DFT results

Calculations on Ti2Mn2VFeAl2 (P-4m2) with r2SCAN (remark: doubtful) yield a density of states within about 0.2 eV of the Fermi level of 0.787 states/eV per atom, a spin polarisation near the Fermi level of -33.75 % and a largest spin moment on one atom of 3.166 μB.
With EAM (force field), we obtain for FeAg8 (I4/mmm) a volume of 16.6 Å³ per atom.
Calculations on BiAs2Te3 (P-3m1) with PBEsol+D3(BJ) yield a volume of 27.5 Å³ per atom.
With r2SCAN+D3(BJ), we obtain for C2Cl4N3P (Cmcm) a lattice constant a of 7.014 Å, a lattice constant b of 12.80 Å, a lattice constant c of 8.616 Å, a density of 2.051 g/cm³ and a mean distance to the nearest neighbour of 1.560 Å.
Calculations on Ce2Pd4CuGa3 (P-4m2) with PET-OMat-S (machine-learned potential) yield a shear modulus (Hill average) of 19.51 GPa, a Young's modulus (Hill average) of 54.70 GPa, an elastic constant C11 of 99.92 GPa, an elastic constant C12 of 85.32 GPa, an elastic constant C13 of 87.72 GPa and an elastic constant C33 of 123.7 GPa.
With r2SCAN, we obtain for ordered Mo0.5W0.5Cr5 (P-1) a formation energy of 0.27 eV per atom.
Calculations on Pt2NiAgAl6 (P3m1) with r2SCAN yield a volume of 15.7 Å³ per atom.
With PBEsol, we obtain for anosovite-type Ta3N5 (uniaxial ε_[001] = +3%, ε_⊥ = 0) a hole mass (harmonic mean over directions) of 0.530 m_e, an energy relative to the unstrained cell of 13.42 meV/atom and a uniaxial stress, positive in tension of 11.20 GPa.
Calculations on VMo3B4 (P-1) with PBEsol yield a bulk modulus of 318 GPa.
Calculations on Mg2GeO4 (Fd-3m) (under an applied pressure of 10 GPa) with r2SCAN+D3(BJ) yield a theoretical smallest direct gap of 4.503 eV. In experiments on Mg2GeO4 (spinel, Fd-3m), the optical gap is 5.1 eV (film, spectroscopic ellipsometry).
With SevenNet-l3i5 (machine-learned potential), we obtain for TaHf2P3 (Immm) (under an applied pressure of 3 GPa) a volume of 17.0 Å³ per atom.
With PET-OMAD-S (machine-learned potential), we obtain for InGaAl2BAs5 (Cm) an elastic Debye temperature of 340.6 K.
Calculations on Ni2Cu4Al (R3m) (under biaxial strain of -1.6% in the (0001) plane) with PBEsol yield a strain normal to the (0001) plane of 1.030 %.
Calculations on GaB2P3 (Imm2) with optB88-vdW (remark: doubtful: it includes the strain energy of another functional's geometry) yield a formation energy of -0.30 eV per atom.
Calculations on ilmenite CdSnO3 (R-3) (-2% uniaxial strain parallel to [11-20]) with r2SCAN yield an energy relative to the unstrained cell of 2.844 meV/atom and a uniaxial stress, positive in tension of -3.435 GPa.
Calculations on TaAl5 (R32) with LDA yield a density of states within about 0.2 eV of the Fermi level of 0.213 states/eV per atom.
With r2SCAN, we obtain for Al8P7As (Fmm2) a mean electron effective mass of 0.32 electron masses.
With r2SCAN, we obtain for Bi6O8Se (R-3) a formation energy of -1.20 eV per atom.
With MS-PBEl, we obtain for YSiGe (P-6m2) (P-6m2 ordering, 100% unlike pairs) a theoretical band gap of 0.00 eV.
With PBEsol, we obtain for ordered AgAl0.5In0.5O2 (P2/m) a mean electron effective mass of 0.38 electron masses.
With LDA, we obtain for SbSeBr (P3m1) a volume of 27.8 Å³ per atom.
With HSE06, we obtain for SrRuTeO6 (P312) (ε_biax = -2.25% in the (0001) plane, all other strains zero) a largest spin moment on one atom of 1.314 μB, an energy relative to the unstrained cell of 16.59 meV/atom and a mean in-plane stress, positive in tension of -8.746 GPa.
Calculations on full-Heusler FeCo2Ge with mBEEF yield a volume of 11.5 Å³ per atom.
Calculations on Cu3InSnBi (R3) with OFR2 (remark: doubtful: it includes the strain energy of another functional's geometry) yield a formation energy of 0.20 eV per atom.
With PBEsol, we obtain for Mn3Sn2S2 (R-3m) a largest spin moment on one atom of 1.738 μB.
Calculations on ordered K0.5Li0.5NbS3 (R3) (ε_biax = +3% in the (10-10) plane, all other strains zero) with GLLB-SC (remark: doubtful) yield a mean electron effective mass of 1.34 electron masses.
With LDA, we obtain for Mg2MnCl6 (C2/m) (magnetic moments reversed on every other (001) plane) (remark: doubtful: it includes the strain energy of another functional's geometry) an energy relative to the ferromagnetic start of -0.65 meV per Mn atom.
With HSE06, we obtain for α-PbO (P4/nmm) (+2% uniaxial strain along [110], other dimensions held) a theoretical band gap of 2.05 eV. As measured, unstrained PbO (α-PbO litharge, tetragonal, P4/nmm) has a band gap of 1.92 eV.
With mTASK, we obtain for ordered ZrAuAl0.25Ga0.75 (P-43m) (+3% uniaxial strain parallel to [001]) an onset of strong absorption (10 per μm) of 1.516 eV, a reflectance at 589 nm of 49.09 %, a refractive index at 589 nm of 5.285, an extinction coefficient at 589 nm of 1.424, a refractive index at 193 nm of 1.552 and an extinction coefficient at 193 nm of 1.862.
With LAK, we obtain for ordered Al0.5In1.5Ge2O7 (R-3m) a hole mass (harmonic mean over directions) of 2.133 m_e.
Calculations on MoPt2Cu (I4/mmm) with MACE-MPA-0 (machine-learned potential) yield an elastic constant C44 of 115.5 GPa, a Poisson's ratio (Hill average) of 0.326, a longitudinal speed of sound in a polycrystal of 5.037 km/s, a transverse speed of sound in a polycrystal of 2.558 km/s and an elastic Debye temperature of 350.3 K.
Calculations on Li3CuBr6 (R3) with PBEsol yield a net magnetic moment of 0.20 μB per atom.